Computed values

[GGA-PBEsol] Bi3Lu4P (space group Pm-3m, No. 221): lowest optical phonon at the zone centre (negative if imaginary) = 20.17 cm⁻¹